Simulation summary

At the r2SCAN level, an In atom (with a share of the trapped electrons; neighbours O at 2.14, 2.20, 2.21, 2.24 and 2.65 Å; nearest metal In at 2.67 Å; 5.9 Å from the defect) at interstitial H (charge -1; as a hydroxyl; nearest metals Ga at 2.4 Å, Zn at 2.4 Å, In at 2.5 Å, In at 2.8 Å and Ga at 3.3 Å) in amorphous InGaZnO₄ generated with a cooling rate of 3 K/ps (remark: a learned potential made the glass; it may ionize in a larger cell; metals trap two of the electrons, and in HSE06 such forms are almost never as stable as charge +1; includes a lasting rearrangement of the glass) shows a change in s-orbital occupation in the atomic sphere relative to the same atom in the defect-free structure of 0.20.

According to r2SCAN, an In atom (with a share of the trapped electrons; neighbours O at 2.11, 2.13, 2.16 and 2.40 Å; nearest metal In at 2.86 Å; 1.75 Å from the defect) at an O vacancy with one H 3.2 Å away (charge -1; as H on metal; the missing O was bonded to 4 In; the metals nearest to the vacant site are In at 1.8 Å, In at 1.8 Å, In at 2.4 Å, In at 3.8 Å and In at 3.8 Å) in amorphous In-Ga-O with In:Ga = 3:1 (remark: a learned potential made the glass; metals trap two of the electrons, and in HSE06 such forms are almost never as stable as charge +1) has a change in s-orbital occupation in the atomic sphere relative to the same atom in the defect-free structure of 0.11.

At the r2SCAN level, an In atom (with a share of the trapped electrons; neighbours O at 2.15, 2.28, 2.38 and 2.41 Å; nearest metal In at 3.02 Å; 3.02 Å from the defect) at interstitial H (charge -1; as a hydroxyl; nearest metals In at 2.8 Å, In at 2.8 Å, In at 3.0 Å, In at 3.0 Å and In at 3.2 Å) in amorphous In-Ga-O with In:Ga = 2:1 (remark: a learned potential made the glass; metals trap two of the electrons, and in HSE06 such forms are almost never as stable as charge +1; includes a lasting rearrangement of the glass) shows a change in s-orbital occupation in the atomic sphere relative to the same atom in the defect-free structure of 0.23.

At the r2SCAN level, a Ga atom (with a share of the trapped electrons; neighbours O at 1.86, 1.94 and 2.00 Å; nearest metal Zn at 2.47 Å; 1.85 Å from the defect) at an O vacancy (charge 0; the missing O was bonded to 2 Ga and 1 Zn; nearest metals Zn at 1.5 Å, Ga at 1.8 Å, Ga at 2.1 Å, Zn at 3.1 Å and Zn at 3.3 Å) in non-crystalline In–Ga–Zn oxide with [In]:[Ga]:[Zn] = 1:1:2 (remark: a learned potential made the glass; includes a lasting rearrangement of the glass) shows a change in s-orbital occupation in the atomic sphere relative to the same atom in the defect-free structure of 0.15.

According to r2SCAN, an In atom (with a share of the trapped electrons; neighbours O at 2.05, 2.21, 2.36 and 2.43 Å; nearest metal Ga at 2.70 Å; 1.79 Å from the defect) at an O vacancy holding one H (charge -1; as H on metal; the missing O was bonded to 3 In and 1 Ga; nearest metals In at 1.8 Å, Ga at 1.9 Å, In at 2.4 Å, In at 2.8 Å and In at 3.4 Å) in amorphous In-Ga-Zn oxide (In:Ga:Zn = 10:1:1) (remark: a learned potential made the glass; it may ionize in a larger cell; metals trap two of the electrons, and in HSE06 such forms are almost never as stable as charge +1) has a change in s-orbital occupation in the atomic sphere relative to the same atom in the defect-free structure of 0.10.

At the r2SCAN level, a Ga atom (with a share of the trapped electrons; neighbours O at 1.92, 1.92 and 1.92 Å; H at 1.83 Å; nearest metal Ga at 2.45 Å; 1.28 Å from the defect) at an O vacancy holding one H (charge -1; as H on metal; the missing O was bonded to 1 In and 2 Ga; nearest metals Ga at 1.3 Å, Ga at 1.8 Å, In at 2.4 Å, Ga at 3.1 Å and Ga at 3.6 Å) in amorphous In-Ga-O with In:Ga = 1:5 (remark: a learned potential made the glass; the structure isn't a minimum in HSE06; it may ionize in a larger cell; metals trap two of the electrons, and in HSE06 such forms are almost never as stable as charge +1) shows a change in s-orbital occupation in the atomic sphere relative to the same atom in the defect-free structure of 0.04.

At the r2SCAN level, an In atom (with a share of the trapped electrons; neighbours O at 2.24, 2.25, 2.29, 2.31 and 2.61 Å; nearest metal Ga at 3.15 Å; 1.74 Å from the defect) at an O vacancy (charge 0; the missing O was bonded to 3 In and 1 Ga; nearest metals In at 1.7 Å, In at 2.0 Å, In at 2.4 Å, Ga at 2.4 Å and Ga at 3.4 Å) in amorphous In-Ga-O with In:Ga = 1:1 (remark: a learned potential made the glass) shows a change in s-orbital occupation in the atomic sphere relative to the same atom in the defect-free structure of 0.14.

At the r2SCAN level, a Zn atom (with a share of the trapped electrons; neighbours O at 2.02, 2.02 and 2.08 Å; nearest metal Ga at 2.46 Å; 1.74 Å from the defect) at an O vacancy (charge 0; the missing O was bonded to 1 Ga and 3 Zn; nearest metals Ga at 1.4 Å, Zn at 1.7 Å, Zn at 1.8 Å, Zn at 2.5 Å and Zn at 3.5 Å) in non-crystalline In–Ga–Zn oxide with [In]:[Ga]:[Zn] = 1:3:6 (remark: a learned potential made the glass) shows a change in s-orbital occupation in the atomic sphere relative to the same atom in the defect-free structure of 0.07.